DFT results

We ran PBE0-D3(BJ) on gaseous SiMe3Et and found that its dipole moment μ is 0.08 D, its highest occupied molecular orbital eigenvalue, ε_HOMO is -7.80 eV, its calculated ε_LUMO − ε_HOMO is 7.56 eV, its ZPE is 462.2 kJ/mol, its standard molar entropy at 298 K is 405 J/(mol K) and its harmonic ν̃ of the most intense IR band is 852 cm⁻¹.